DFT results

crystal & space group & theory & result \\
\hline
Nb2Ru & P-3m1 & DFT-PBEsol & C$_{33}$ 341.8 GPa; C$_{44}$ 117.8 GPa; Poisson's ratio ν$_{H}$ in the Hill approximation 0.320; v$_{L}$ (polycrystal) 6.058 km s⁻¹; polycrystalline transverse sound velocity 3.118 km s⁻¹; θ$_{D}$ from the mean sound velocity 412.5 K \\
MoWAl10 & P312 & DFT-PBEsol & C$_{33}$ 290.6 GPa; C$_{44}$ 110.2 GPa; Poisson's ratio ν$_{H}$ in the Hill approximation 0.189; v$_{L}$ (polycrystal) 7.276 km s⁻¹; polycrystalline transverse sound velocity 4.504 km s⁻¹; θ$_{D}$ from the mean sound velocity 597.6 K \\
NiY$_{5}$Te$_{4}$ & I4/m & DFT-PBEsol & C$_{33}$ 160.6 GPa; C$_{44}$ 22.20 GPa; Poisson's ratio ν$_{H}$ in the Hill approximation 0.279; v$_{L}$ (polycrystal) 4.135 km s⁻¹; polycrystalline transverse sound velocity 2.289 km s⁻¹; θ$_{D}$ from the mean sound velocity 253.2 K \\
Cu$_{2}$LuLaO$_{4}$ & P$\bar{3}$m1 & GAM & C$_{33}$ 213.1 GPa; C$_{44}$ 13.47 GPa; Poisson's ratio ν$_{H}$ in the Hill approximation 0.365; v$_{L}$ (polycrystal) 4.832 km s⁻¹; polycrystalline transverse sound velocity 2.230 km s⁻¹; θ$_{D}$ from the mean sound velocity 289.8 K \\
Nb$_{4}$C$_{3}$P & R$\bar{3}$m & DFT-r2SCAN & C$_{33}$ 418.3 GPa; C$_{44}$ 135.9 GPa; Poisson's ratio ν$_{H}$ in the Hill approximation 0.268; v$_{L}$ (polycrystal) 7.853 km s⁻¹; polycrystalline transverse sound velocity 4.419 km s⁻¹; θ$_{D}$ from the mean sound velocity 630.7 K \\
Ba3ScPt4 & P4/mmm & DFT-r2SCAN & C$_{33}$ 125.2 GPa; C$_{44}$ 13.00 GPa; Poisson's ratio ν$_{H}$ in the Hill approximation 0.354; v$_{L}$ (polycrystal) 2.997 km s⁻¹; polycrystalline transverse sound velocity 1.424 km s⁻¹; θ$_{D}$ from the mean sound velocity 163.3 K \\
Al$_{4}$Co$_{3}$Ni & P4/mmm & DFT-r2SCAN & C$_{33}$ 213.4 GPa; C$_{44}$ 158.0 GPa; Poisson's ratio ν$_{H}$ in the Hill approximation 0.293; v$_{L}$ (polycrystal) 7.096 km s⁻¹; polycrystalline transverse sound velocity 3.836 km s⁻¹; θ$_{D}$ from the mean sound velocity 567.0 K \\
PtHf$_{2}$Te$_{6}$ & R$\bar{3}$ & rev-vdW-DF2 & C$_{33}$ 30.38 GPa; C$_{44}$ 10.15 GPa; Poisson's ratio ν$_{H}$ in the Hill approximation 0.289 \\
FrRb2Ag3Sb2 & R-3m & BEEF-vdW & C$_{33}$ 27.30 GPa; C$_{44}$ 10.19 GPa; Poisson's ratio ν$_{H}$ in the Hill approximation 0.280; v$_{L}$ (polycrystal) 2.211 km s⁻¹; polycrystalline transverse sound velocity 1.222 km s⁻¹; θ$_{D}$ from the mean sound velocity 120.7 K \\
GaCuPdBa & R3m & DFT-HSE06 & C$_{33}$ 76.34 GPa; C$_{44}$ 9.13 GPa; Poisson's ratio ν$_{H}$ in the Hill approximation 0.342; v$_{L}$ (polycrystal) 3.429 km s⁻¹; polycrystalline transverse sound velocity 1.682 km s⁻¹; θ$_{D}$ from the mean sound velocity 195.4 K \\
CoVGe & P4/nmm & DFT-PBEsol & C$_{33}$ 295.3 GPa; C$_{44}$ 36.55 GPa; Poisson's ratio ν$_{H}$ in the Hill approximation 0.342; v$_{L}$ (polycrystal) 5.891 km s⁻¹; polycrystalline transverse sound velocity 2.886 km s⁻¹; θ$_{D}$ from the mean sound velocity 399.2 K \\
Lu$_{4}$AgLi$_{3}$Se$_{8}$ & P$\bar{3}$m1 & DFT-PBEsol & C$_{33}$ 92.47 GPa; C$_{44}$ 21.68 GPa; Poisson's ratio ν$_{H}$ in the Hill approximation 0.262; v$_{L}$ (polycrystal) 3.601 km s⁻¹; polycrystalline transverse sound velocity 2.046 km s⁻¹; θ$_{D}$ from the mean sound velocity 242.6 K \\
Al$_{2}$Au$_{2}$Zn$_{2}$Sr & R$\bar{3}$m & DFT-r2SCAN & C$_{33}$ 81.72 GPa; C$_{44}$ 7.20 GPa; Poisson's ratio ν$_{H}$ in the Hill approximation 0.394; v$_{L}$ (polycrystal) 3.494 km s⁻¹; polycrystalline transverse sound velocity 1.459 km s⁻¹; θ$_{D}$ from the mean sound velocity 179.3 K \\
AgZrMg & P4/nmm & DFT-r2SCAN & C$_{33}$ 94.44 GPa; C$_{44}$ 64.73 GPa; Poisson's ratio ν$_{H}$ in the Hill approximation 0.265; v$_{L}$ (polycrystal) 4.610 km s⁻¹; polycrystalline transverse sound velocity 2.608 km s⁻¹; θ$_{D}$ from the mean sound velocity 316.1 K \\
RhCu3Al6 & P3m1 & DFT-r2SCAN & C$_{33}$ 311.5 GPa; C$_{44}$ 80.43 GPa; Poisson's ratio ν$_{H}$ in the Hill approximation 0.223; v$_{L}$ (polycrystal) 6.879 km s⁻¹; polycrystalline transverse sound velocity 4.107 km s⁻¹; θ$_{D}$ from the mean sound velocity 551.3 K \\
C$_{6}$H$_{18}$B$_{3}$Cl$_{6}$N$_{3}$Ge$_{3}$ & R3c & rVV10 & C$_{33}$ 17.06 GPa; C$_{44}$ 4.63 GPa; Poisson's ratio ν$_{H}$ in the Hill approximation 0.299 \\